{"compound": "threefold-coordinated oxygen vacancy in a 5 nm HfO2 film on 3.34 nm of SiO2", "method": "DFT-HSE06", "binding energy E_b [eV]": 0.000}